Within GGA-PBEsol, ZnSiN2 (space group P3m1) (+1.6% uniaxial strain along [1-100], other dimensions held) is found to have a ⟨d_NN⟩ of 1.785 Å, a shortest center-to-vertex distance in the Zn coordination polyhedron of 1.943 Å and a longest center-to-vertex distance in the Zn coordination polyhedron of 2.096 Å. Within GGA-PBEsol, Ba2FeTaO6 (space group P4/mmm) (on the lattice of Ba2ScTaO6) is found to have a ⟨d_NN⟩ of 2.164 Å and a mean bond length between the Fe site and its 6 nearest neighbours of 2.087 Å. cubic SrTiO3 (space group Pm-3m) (+2.4% uniaxial strain along [111], other dimensions held) was studied in GGA-PBEsol, where its ⟨d_NN⟩ equals 2.122 Å, its shortest center-to-vertex distance in the Ti coordination polyhedron equals 1.964 Å and its longest center-to-vertex distance in the Ti coordination polyhedron equals 1.964 Å. Si2CGe (space group I-42d) (+1.5% biaxial strain in the (100) plane, other dimensions held) was studied in GGA-PBEsol, where its ⟨d_NN⟩ equals 2.068 Å, its shortest center-to-vertex distance in the Ge coordination polyhedron equals 2.384 Å and its longest center-to-vertex distance in the Ge coordination polyhedron equals 2.387 Å. InGaAs2 (space group P3m1) (on the lattice of InGaSb2) was studied in r²SCAN, where its ⟨d_NN⟩ equals 2.699 Å and its mean bond length between the As site and its 4 nearest neighbours equals 2.751 Å. Within LDA, In2PSb (space group P-4m2) (on the lattice of In2AsSb) is found to have a ⟨d_NN⟩ of 2.685 Å and a mean bond length between the P site and its 4 nearest neighbours of 2.617 Å. Within GGA-PBEsol, Fe4Co3Ni (space group Cmmm) (+3% shear strain between [100] and [010]) is found to have a ⟨d_NN⟩ of 2.398 Å, a shortest center-to-vertex distance in the Fe coordination polyhedron of 2.394 Å and a longest center-to-vertex distance in the Fe coordination polyhedron of 2.848 Å. Within GGA-PBEsol, Sr2HfTiO6 (space group Amm2) (-4.5% uniaxial strain along [010], other dimensions held) is found to have a ⟨d_NN⟩ of 2.066 Å, a shortest center-to-vertex distance in the Sr coordination polyhedron of 2.672 Å and a longest center-to-vertex distance in the Sr coordination polyhedron of 3.043 Å.